formula  system  functional  remark  dopant-induced mean bond-vector change of cation layer 1 (layers counted from the face near the dopants) [Å]  dopant-induced mean bond-vector change of cation layer 2 (layers counted from the face near the dopants) [Å]  dopant-induced mean bond-vector change of cation layer 3 (layers counted from the face near the dopants) [Å]  dopant-induced mean bond-vector change of cation layer 4 (layers counted from the face near the dopants) [Å]  dopant-induced mean bond-vector change of cation layer 5 (layers counted from the face near the dopants) [Å]  dopant-induced mean bond-vector change of cation layer 6 (layers counted from the face near the dopants) [Å]
free-standing (101) slab of tetragonal (P42/nmc) ZrO2 with 6 cation layers  indexed on a 3.6 × 3.6 × 5.2 Å cell, bare, doped with 1 N for O and 1 F for O per 45 Å² cell, dopants in the second cation layer  r2SCAN+rVV10  not checked against measurements  0.42  0.37  0.20  0.07  0.02  0.02